First-principles data

Formula, Symmetry, Theory, Result
RuAgGaAl, F-43m, DFT (PBEsol), lowest Γ-point phonon frequency excluding acoustic modes (imaginary reported as negative) 123.5 cm-1
CuAuSn8, C222, optPBE-vdW, ΔHf -0.01 eV atom⁻¹